Calculated properties

* Au<sub>3</sub>Ca<sub>2</sub>Ga (space group Pmm2): r2SCAN CIELAB lightness L* 75, a* 6, CIE b* -5, C*<sub>ab</sub> 8
* Sr3AuGa3Ge2 (space group P-62m): r2SCAN formation energy -0.57 eV/atom
* AuPtSn<sub>2</sub> (space group P-3m1): r2SCAN plasma frequency 6.36 eV, rms band velocity at the Fermi level 8.55 ×10⁵ m/s, ρ<sub>0</sub> × λ 11.3 ×10⁻¹⁶ Ω m², ω<sub>p</sub>,min 5.50 eV, Drude plasma energy (maximum over directions) 6.75 eV, resistivity × MFP along the best axis 10.4 ×10⁻¹⁶ Ω m²
* As<sub>3</sub>BaSn<sub>3</sub> (space group R-3): r2SCAN+rVV10 optical reflectivity R at 450 nm 42 %, optical reflectivity R at 550 nm 38 %, optical reflectivity R at 633 nm 32 %, optical reflectivity R at 650 nm 32 %